Computed values

- Fe2CuPt [P4/mmm, #123]: MACE-MPA-0 (machine-learned potential) (remark: doubtful: the cell and its end members may not have kept one structure) mixing energy relative to Fe3Pt and Cu3Pt in the Pm-3m structure 17.49 meV per atom
- FeCu5Pt2 [I4/mmm]: rev-vdW-DF2 (remark: not the ground state; doubtful: it includes the strain energy of another functional's geometry) mixing energy relative to Fe3Pt and Cu3Pt in the Pm-3m structure 36.65 meV per atom
- FeCu2Pt [P4/mmm, #123]: RPA@PBEsol (remark: doubtful: it includes the strain energy of another functional's geometry) mixing energy relative to Fe3Pt and Cu3Pt in the Pm-3m structure 43.26 meV per atom